With rev-vdW-DF2, we obtain for the band of the Si-O stretch of OH bonded to Si (mixed with the motion of the slab's own bonds; bend of OH bonded to Si; 7 modes per cell) at the reacting site before the step Hf-O-H* + HfCl4 → Hf-O-HfCl3* + HCl (earlier: HfCl4 binds at O-H and loses Cl as HCl, then H2O replaces the grafted group's Cl with OH, releasing HCl (three times)) on α-cristobalite SiO2(101) with 4.9 single silanols per nm² (1.6 nm² cell) a mean bond length ⟨r⟩ of the stretching bonds of 1.634 angstrom.